Simulation summary

We ran rev-vdW-DF2 on MoO(OH)Br2 adsorbate on Mo3Si(110), Si-terminated and found that its longest Mo-O bond length within the adsorbate is 2.18 Å and its O-H bond length within the adsorbate is 0.99 Å. We ran r²SCAN on a Ga atom (bonded to 4 O; 2.77 Å from the defect) at an O vacancy holding one H (charge -1; as H on metal; the missing O was bonded to 3 In and 1 Ga; nearest metals In at 1.7 Å, Ga at 2.2 Å, In at 2.2 Å, Ga at 2.5 Å and Ga at 3.5 Å) in a-InGaO (In:Ga = 2:1) (remark: not checked against measurements; a learned potential made the glass; metals trap two of the electrons, and in HSE06 such forms are almost never as stable as charge +1; without the cell's charged background, about 0.2 eV higher per unit of positive charge; with the core hole its sign may differ) and found that its initial-state Ga 1s binding-energy shift (relative to its element's mean in the defect-free film) is 0.03 eV and its initial-state Ga 1s binding-energy shift (relative to the same atom without the defect) is -0.05 eV.